{"compound": "elemental ruthenium", "space_group": "P63/mmc, hexagonal", "system": "[1-100]-oriented open step edge on the (0001) face, unreconstructed monatomic steps, vicinal (11-28) surface, terrace width 5.4 Å, averaged over the two alternating steps", "method": "DFT-PBEsol", "remark": "the same calculation in r2SCAN+rVV10 missed its lab check", "energy to form one repeat length of step edge [meV]": 1244, "ledge energy per unit length [meV/Å]": 267.4}
{"compound": "nickel monoaluminide", "space_group": "Pm-3m, cubic", "system": "step edge parallel to [1-10] between (110) terraces, unreconstructed monolayer-high step on vicinal (5 5 -1) with 14.3 Å wide terraces, second most favorable edge termination in PBEsol at the midpoint of the chemical potential range, 7-fold Ni as its least coordinated atom, Al-deficient by 0.5 atoms per step repeat compared with bulk plus terraces", "method": "DFT-PBEsol", "remark": "the same calculation in r2SCAN+rVV10 missed its lab check", "step formation energy per period at chemical potentials midway between the elemental limits [meV]": 896, "ledge energy per unit length at the centre of the chemical potential window set by the pure elements [meV/Å]": 221.3, "ledge energy per edge period in equilibrium with a pure nickel reservoir [meV]": 556, "ledge energy per edge period in equilibrium with a pure aluminum reservoir [meV]": 1236}
{"compound": "copper", "space_group": "Fm-3m, cubic", "system": "[11-2]-oriented open step edge on the (111) face, no reconstruction, monolayer-high, from the (132) vicinal surface with 5.0 Å wide terraces", "method": "LDA on rescaled PBEsol geometries", "remark": "the same calculation in r2SCAN+rVV10 missed its lab check", "energy to form one repeat length of step edge [meV]": 671, "ledge energy per unit length [meV/Å]": 155.3}